Simulation summary

* the Σ11 (113)[1-10] symmetric tilt grain boundary in L12 Al3Sc: r2SCAN meta-GGA minimum Al-Al distance 2.71 Å, shortest Al-Sc contact 2.82 Å, minimum Sc-Sc distance 2.94 Å
* Σ65 (740)[001] symmetric tilt grain boundary in fcc Al: r2SCAN meta-GGA minimum Al-Al distance 2.53 Å
* Σ3 (552)/(112)[1-10] ATGB in CsCl-type RuAl: r2SCAN meta-GGA minimum Al-Al distance 2.76 Å, shortest Al-Ru contact 2.29 Å, minimum Ru-Ru distance 2.57 Å
* the Σ17 (334)[1-10] symmetric tilt grain boundary in CsCl-type NiAl: r2SCAN meta-GGA minimum Al-Al distance 2.66 Å, shortest Al-Ni contact 2.28 Å, minimum Ni-Ni distance 2.36 Å